First-principles data

With r2SCAN+rVV10, we obtain for AgRhCo4Al6 (I4/mmm) a formation energy of -0.5 eV/atom. Calculations on Zr6RhNi (Pm-3) with DFT (LDA) yield a formation energy of -0.2 eV/atom. With WC, we obtain for ordered In0.25Al0.75Sb (I-42m) (remark: doubtful: it includes the strain energy of another functional's geometry) a formation energy of -0.1 eV/atom. With mBEEF, we obtain for ordered SrPb2Te2.5S0.5 (C2/m) a formation energy of -0.9 eV/atom. Calculations on ordered Mg0.25Cd0.5Zn0.25S (P3m1) with hybrid DFT (HSE06) (remark: doubtful: it includes the strain energy of another functional's geometry) yield a formation energy of -1.0 eV/atom. With vdW-DF2, we obtain for lithium hexafluorogermanate (Li2GeF6) (P-31m) a formation energy of -2.9 eV/atom. With DFT-PBEsol, we obtain for Tl2SbBi (I-42d) a formation energy of 0.2 eV/atom. Calculations on PtPdCoNi (Imma) with DFT (r2SCAN) yield a formation energy of -0.1 eV/atom.